| compound | symmetry | case | method | remark | result |
|---|---|---|---|---|---|
| [Bi(C2H3N3)2(H2O)6]³⁺ dissolved in water | - | square antiprismatic, singlet, ligand bound by 2 ring N, protonated at ring N ×2; ligand, in any protonation state: 1,2,4-triazole | ωB97M-V/SMD//B3LYP-D4 with 12 explicit outer waters | - | total charge on the outer waters from IAO population analysis 0.59 e |
| initially bare Nb(110), after adsorbing 13.0 F per nm² | - | removal of one surface atom as Nb(g), 0.92 nm² cell | r²SCAN+rVV10 | not checked against measurements; an upper bound | ΔE_rem (minimum over sites found, any ligands supplied by the surface) 8.90 eV |
| amorphous ternary oxide containing indium and gallium in a mole ratio of 3 to 1 | - | O atom (bonded to 4 In; 2.94 Å from the defect) (the lower in coupling of 2 such) at an O vacancy holding two H (charge 0; as two H on metals; the missing O was bonded to 4 In; nearest metals In at 2.2 Å, In at 2.2 Å, In at 2.2 Å, In at 2.4 Å and In at 3.7 Å) | LAK on r²SCAN geometries | such values missed their lab check; a learned potential made the glass | NQCC C_Q for ¹⁷O -1.72 MHz |
| clean Ru(10-10) single-crystal surface | - | ordered monolayer of the phosphonic acid C4H11O3P (R-PO(OH)2 → RPO3H* + ½ H2, R = butyl), 1-molecule cell, 4.36 molecules/nm² | rev-vdW-DF2 | this kind of calculation missed its lab check; such changes were mostly too negative | work function shift relative to the uncoated surface -1.56 eV |
| amorphous In-Ga-Zn oxide (In:Ga:Zn = 5:1:6) | - | In atom (with a share of the trapped electrons; neighbours O at 2.07, 2.12, 2.14 and 2.16 Å; nearest metal In at 3.02 Å; 1.91 Å from the defect) at an O vacancy (charge 0; the missing O was bonded to 2 In and 2 Zn; nearest metals In at 1.8 Å, In at 1.9 Å, Zn at 2.0 Å, Zn at 2.6 Å and Ga at 3.7 Å) | LAK on r²SCAN geometries | such values missed their lab check, which had only other elements; a learned potential made the glass | nuclear quadrupole interaction constant C_Q(¹¹⁵In) 89 MHz; EFG asymmetry parameter η 0.71 |
| NH2,H-passivated GaN(10-10) (1 NH2 per outermost Ga, 1 H per outermost N) | - | recoil ejection of Ga(NH2) from the surface, T = 0 K, supercell area 0.99 nm², outward normal recoil of the whole Ga(NH2) species, with its Ga atom 2.47 Å deeper than the topmost atom and 3 Ga–N bonds to the surface | r2SCAN meta-GGA | on a coarse k-mesh that may miss the band edges | computed slab band gap before the recoil 2.62 eV |
| 4H-silicon carbide | - | chlorine–arsenic complex (ClC–AsSi), C(h) and Si(h) sites, total moment 0 μB at q = +2 and 1 μB at q = +1, metastable geometry at q = +2 | DD-r²SCAN | depends on the cell's size; such values missed their lab check | E_rel (q = +2, from the q = +1 geometry) 0.74 eV; SHR in charge state +2, from the geometry of charge state +1 13; effective phonon energy at charge +2, +2/+1 configuration coordinate 53 meV; E_rel (q = +1, from the q = +2 geometry) 0.43 eV; SHR in charge state +1, from the geometry of charge state +2 7.8; effective phonon energy at charge +1, +2/+1 configuration coordinate 47 meV |
| Br-transfer step from adsorbed SiBrCH3 to the Mo(110) surface, SiBrCH3* → SiCH3* + Br* | - | - | harmonic transition-state theory on RPBE//rev-vdW-DF2 | the saddle is mainly another motion than the bond's breaking | log10 of the rate constant of the forward reaction in s⁻¹ at 200 °C 12.1; log10 of the rate constant of the forward reaction in s⁻¹ at 300 °C 12.1; log10 of the rate constant of the forward reaction in s⁻¹ at 400 °C 12.2 |
| aluminum phosphide (AlP) | No. 216 | tensile axis ∥ [100], all other σij = 0 | RPBE | - | true tensile stress at 1% strain 0.88 GPa; true tensile stress at 2.5% strain 2.26 GPa; true tensile stress at 5% strain 4.71 GPa; true tensile stress at 7.5% strain 7.30 GPa; true tensile stress at 10% strain 10.0 GPa; true tensile stress at 12.5% strain 12.7 GPa |
| a shorted capacitor of tetragonal (P4mm) PbZr0.5Ti0.5O3 (001) between TiC(001) electrodes | - | 17 cation planes thick, ending in (Zr,Ti)O2, ordered alloy, rock-salt TiC strained to fit the film, abrupt single-domain model, planes counted from the interface that the polarization points away from | r²SCAN+rVV10 | not checked against measurements; the electrode is strained by up to 7.7% | out-of-plane polar cation–anion displacement in cation layer 1 0.37 angstrom; out-of-plane polar cation–anion displacement in cation layer 2 0.40 angstrom; out-of-plane polar cation–anion displacement in cation layer 3 0.33 angstrom; out-of-plane polar cation–anion displacement in cation layer 4 0.42 angstrom; out-of-plane polar cation–anion displacement in cation layer 5 0.32 angstrom; out-of-plane polar cation–anion displacement in cation layer 6 0.42 angstrom |
| molybdenum disilicide (MoSi2) | No. 139 | (001) cleavage through a layer of substitutional Cr on Mo sites, C11b, Cr areal density 2.44 atoms/nm², i.e. 1 per 4 primitive cells of the cleavage plane, no net charge, cleavage between layers separated by 1.33 Å, symmetric Si termination | r2SCAN meta-GGA | not checked against measurements | segregation energy per Cr atom from the bulk to the relaxed fracture surface (negative for an embrittler) -0.17 eV; change in relaxed work of separation ΔW_sep/W_sep,0 relative to the pure crystal -1.4 %; Griffith work of fracture after relaxation (both fracture surfaces together) 4.86 J/m² |
| clean TiN(100) | - | surface N atom (bonded to 5 Ti, and to Ti of the adsorbate; level with the adsorbate-free surface's top heavy atom) beside the adsorbed product of the step Ti(OiPr)4 → Ti(OiPr)3* + OiPr*, coverage 0.86 × 10¹⁴ cm⁻² | r²SCAN on r²SCAN+rVV10 geometries | not fully relaxed in its magnetic state; the product may have lower forms | N Bader charge (ground state) -1.80 e |